Calculated properties

## CoFeVTi in F4̄3m, No. 216
r²SCAN+rVV10 results
mean density of states in a window of roughly ±0.4 eV centred on EF: 0.773 states/eV per atom
spin polarization near EF: 55.53 %
maximum spin magnetic moment on a single atom: 1.546 Bohr magnetons

## Y3Au2Ag3 in P31m, neutral C interstitial, 24-atom cell
r2SCAN meta-GGA results
mean density of states in a window of roughly ±0.4 eV centred on EF: 0.524 states/eV per atom

## In₉LaCa₂ in P4/mmm, No. 123, Sr-for-Ca substitution, substituted fraction x = 1/4
WC results
mean density of states in a window of roughly ±0.4 eV centred on EF: 0.514 states/eV per atom

## Ir₃Ru in I4/mmm, No. 139, Pt-for-Ir substitution (site 2 of 2), substituted fraction x = 1/24
r2SCAN meta-GGA results
mean density of states in a window of roughly ±0.4 eV centred on EF: 0.871 states/eV per atom

## Al₃Au₂IrHf₃ in P31m, No. 157
vdW-DF3-opt2 results
mean density of states in a window of roughly ±0.4 eV centred on EF: 0.545 states/eV per atom

## Mn4AlZn3 in I4/mmm
DFT (PBEsol) results
mean density of states in a window of roughly ±0.4 eV centred on EF: 0.690 states/eV per atom
spin polarization near EF: -27.32 %
G_Hill: 71.24 GPa
aggregate Young's modulus Y (VRH): 181.1 GPa
highest zone-center phonon frequency of the computed cell: 343.1 cm-1
maximum spin magnetic moment on a single atom: 2.689 Bohr magnetons

## CuY₈Se₇ in I4/mmm, No. 139, Te-for-Se substitution (site 2 of 2), substituted fraction x = 1/14
r2SCAN meta-GGA results
mean density of states in a window of roughly ±0.4 eV centred on EF: 0.433 states/eV per atom

## In₂AgAu₉ in P4/mmm, No. 123
r2SCAN meta-GGA results
mean density of states in a window of roughly ±0.4 eV centred on EF: 0.299 states/eV per atom

## RhRu₃La₂Ge₄ in P4̄m2, No. 115, neutral La on the Ru site (site 1 of 3), 30 atoms/cell
DFT (PBEsol) results
mean density of states in a window of roughly ±0.4 eV centred on EF: 0.536 states/eV per atom

## Fe₂Mn₅ in C2/c, No. 15
MS-B86bl results
mean density of states in a window of roughly ±0.4 eV centred on EF: 1.184 states/eV per atom

## Ga₄Mg₇ in P6̄m2, No. 187, Sn-for-Ga substitution (11-fold site), substituted fraction x = 1/12
r2SCAN meta-GGA results
mean density of states in a window of roughly ±0.4 eV centred on EF: 0.282 states/eV per atom

## Al₈Mn₄La in I4/mmm, No. 139, neutral Al on the Mn site, 26 atoms/cell
DFT (PBEsol) results
remark: not the ground state
mean density of states in a window of roughly ±0.4 eV centred on EF: 0.687 states/eV per atom
spin polarization near EF: -13.80 %
cell spin magnetic moment: 13.14 Bohr magnetons
maximum spin magnetic moment on a single atom: 2.091 Bohr magnetons